First-principles data

Crystal	System	Functional	Remark	ΔE relative to on-surface O [eV]
interstitial O atom beneath the Ru(0001) surface	9 O adatoms per cell (15.7 nm⁻²), the most weakly bound one moved to its preferred subsurface site no deeper than 2.15 Å while the rest remain adsorbed	RPBE on rescaled rev-vdW-DF2 geometries	the same calculation in rev-vdW-DF2 missed its lab check on pure metals	2.35